First-principles data

Formula & Symmetry & System & Theory & Remark & Result \\
\hline
clean TiN(100) surface & - & reaction [C6H6N]* + Ru(dmbd)(CO)3 → [C6H6N]Ru(dmbd)(CO)2* + CO (Ru(dmbd)(CO)3 = tricarbonyl(2,3-dimethylbutadiene)ruthenium) at a full inhibitor layer of aniline (bound by aniline → C6H6N* + ½ H2; 4.5 per nm²), supercell area 1.78 nm², p_gas = 10 Pa & transition-state theory on r²SCAN+rVV10 & not checked against measurements; from a constrained structure, not a true saddle; its electronic state is in doubt; with estimated vibrations & log10 of the attempt frequency for reaction from the adsorbed state in s⁻¹ at 250 °C 11.1; log10 of the rate constant from the adsorbed state in s⁻¹ at 250 °C -34.3 \\
clean RuAl(110) surface & - & C atom (bonded to 3 H and C; one of 2 alike) of intact adsorbed iPrOH, adsorbed at an areal density of 1.00/nm² & r²SCAN on r²SCAN+rVV10 geometries & - & net Bader charge of the carbon atom in the ground state 0.04 e; Bader charge on C in the core-hole state, including the charge of the hole -1.11 e; adsorbate Bader electron gain in the core-hole state (overstates charge transfer) 0.34; initial-state C 1s CLS range over like atoms (max − min) 0.09 eV \\
Si dangling-bond defect of the Si_2O≡Si type near the interface of HfO₂ on Si(001) & - & 0.4 Å into the Si from interface 1, the upper (001) face of Si against HfO2, total charge +1, reaction: Si-H + H on an anion → bare Si + H2 & hybrid DFT (HSE06) & one path at one site in one model; a doubtful saddle; no saddle lies above both ends; more than one step, with one saddle converged; this method missed its lab check & saddle-point energy measured from the separated neutral dangling bond, H₂ in vacuum and a hole at the valence band maximum of silicon -0.19 eV \\
silicon–oxygen bond rupture in a cluster model of P2O5–SiO2 glass, SiF₃-OPO(OH)₂, on reaction with the OH⁻ anion in aqueous media & - & 3 added explicit waters, c(etchant) = 1 mol/L, along the associative path & ωB97M-V/C-PCM//B3LYP-D4 & this method missed its lab check & Gibbs free energy of association of the separated reactants into the reactant complex at 25 °C -95.7 kJ mol⁻¹; free energy of TS1 (Si–O formation with H transfer) relative to the isolated reactants at 25 °C -87.2 kJ mol⁻¹; Gibbs energy of the addition intermediate at 25 °C measured from the isolated reactants -138.6 kJ mol⁻¹; Gibbs energy of the Si–O cleavage transition state (TS2) at 25 °C measured from the reactants at infinite separation -110.5 kJ mol⁻¹; relative Gibbs energy of the post-reaction complex (25 °C, separated reactants as zero) -136.5 kJ mol⁻¹ \\
InGaZnO4 & P2/m & N on O's site next to Si on Ga's site, with its cations ordered, in its lowest form at each charge & DFT (r2SCAN) & not checked against measurements & trace of the relaxation volume tensor for q = +2, EF at the VBM 5.2 Å^3; relaxation volume at charge +2, Fermi level at the bottom of the conduction band 11.5 Å^3; ∂E^f/∂ε_biax, (001) plane, tensile ε > 0, q = +2, EF = VBM 123 meV/%; strain derivative of the defect formation energy under uniaxial tension along [100], charge state +2, Fermi level at the VBM 7 meV/% \\
Zn(C2H5)Cl adsorbed on Ir(111) & - & - & optB88-vdW//rev-vdW-DF2 & the same calculation in rev-vdW-DF2 missed its lab check on binding energies; a bond is so stretched that an adsorbate may be little more than its pieces; some starts fell apart, so it may be short-lived & harmonic Gibbs free energy of adsorption at 10 Pa and 200 °C -0.46 eV; harmonic Gibbs free energy of adsorption at 10 Pa and 300 °C -0.23 eV; harmonic Gibbs free energy of adsorption at 10 Pa and 400 °C 0.00 eV \\
adsorbed (CH₃)₃CN on W(110) & - & - & rev-vdW-DF2 & - & shortest adsorbate-to-substrate N–W bond distance 2.12 Å; d(C–C) in the adsorbate 1.53 Å; C–N bond length in the adsorbate 1.51 Å \\
a-HfO₂/a-In₂O₃ interface with a nearby oxygen vacancy & - & 0.3 Å into the amorphous In2O3 from interface 2, total charge +1, reaction: H in the O vacancy → the vacancy + H on a nearby anion & DFT (r2SCAN) & one path at one site in one model; the products have a lower arrangement; only H's modes are counted; not checked against measurements & ZPE correction to the forward barrier (H) -0.054 eV; ZPE(TS) − ZPE(initial state), D isotope -0.038 eV; zero-point energy correction to the reverse barrier for hydrogen -0.190 eV; ΔE_ZPE,rev (D) -0.134 eV; reaction ZPE change, products minus reactants, with ¹H 0.136 eV; difference in zero-point energy between products and reactants, with deuterium 0.096 eV \\
zinc-blende InAs & F-43m & interstitial F & hybrid DFT (HSE06) & a lower state may be missing; a charge may not be stable; a further charge may be stable; this method missed its lab check & max. stable charge state q 1 e; minimum stable charge state -1 e \\
reaction 1/2 [ScCl3]2(g) + 9 Al(CH3)2Cl(g) → Al3Sc(s) + 6 Al(CH3)Cl2(g) + 12 CH3(g) & - & - & r²SCAN+rVV10//rev-vdW-DF2 & this method missed its lab check, putting depositions too far uphill & electronic contribution to the reaction energy 20.46 eV; Gibbs reaction energy at 200 °C, all gases at 1 bar each 14.38 eV; Gibbs reaction energy at 300 °C, all gases at 1 bar each 13.34 eV; Gibbs reaction energy at 400 °C, all gases at 1 bar each 12.30 eV \\
oxygen vacancy near the Si₄O₅N₂/Si(001) interface & - & 0.6 Å from interface 1 in a-Si₄O₅N₂, coordinated by 2 Si & DFT (r2SCAN) & one site in one model; the same calculation in HSE06 missed its lab check & effective U for charge state +1 -0.40 eV; effective U for charge state 0 2.13 eV; effective U for charge state -1 0.30 eV \\
alpha-quartz GeO2 & P3121 & H on O's site & DD-RSH-CAM & a charge may not be stable; this method missed its lab check on levels & zero-phonon line for hole capture in charge state 0 6.51 eV; Franck–Condon shift for hole capture at charge 0 2.11 eV; avg. phonon energy (h⁺ capture at q = 0) 55 meV; classical hole capture barrier (q = 0) 2.30 eV; PL peak position for radiative hole capture by the 0 charge state 4.40 eV; PL FWHM (300 K, hole capture, initial charge 0) 0.90 eV \\
intermediate in the aqueous cleavage of the Si-Si bond of SiF2-Si on an edge of a ten-atom cage cut from silicon and capped with H, as on a (100) face (a cluster model of silicon) by HF & - & 3 further explicit waters, etchant at 1 mol/L, associative path; at this point: adduct & ωB97M-V/SMD//B3LYP-D4 & - & WBI of the Si–Si bond to the leaving group 0.90; IAO charge on the central Si atom 1.25 e; partial charge on the leaving silicon from intrinsic atomic orbital analysis -0.04 e \\
gas-phase ion-pair formation e⁻ + MoCp(CO)3 → MoCp(CO)2⁻ + CO⁺ + e⁻ & - & - & r²SCAN-D4//ωB97X-D3(BJ) & not checked against measurements & thermochemical threshold at 0 K 14.48 eV \\
(0001)-oriented α-Al₂O₃ with a hydroxylated surface, 15.3 bridge-bonded OH per nm² & - & reaction O-H* + Hf(OtBu)4 → O-Hf(OtBu)3* + tBuOH (first ligand exchange), surface cell area 1.37 nm² & r²SCAN+rVV10 & not checked against measurements & adsorption energy prior to reaction, negative for binding -1.79 eV; overall reaction energy, from separated reactants to separated products -1.48 eV; reaction energy from separated reactants to separated products, best site found -1.93 eV; reaction energy to the adsorbed product state, referenced to the separated reactants, before desorption -2.00 eV; desorption energy of the gas-phase product 0.53 eV \\
NbAl3 & I4/mmm & F trapped at a vacancy of Nb, F next to 2 Al, including the vacancy's formation, F taken from HF with release of H2, removed Nb referred to the pure element & RPBE on rescaled r²SCAN geometries & not checked against measurements & dissolution energy neglecting zero-point vibrations 2.48 eV; zero-point-corrected dissolution energy (zero-point term from r²SCAN) 2.41 eV \\